1. ordered Hf₀.₅Ti₂.₅C₂(101) [C2/m, No. 12]: DFT (PBEsol) surface energy σ 2.19 J/m2
2. Sb₃TeS₆(101) [P2₁/m, No. 11]: r2SCAN+rVV10 surface energy σ 0.27 J/m2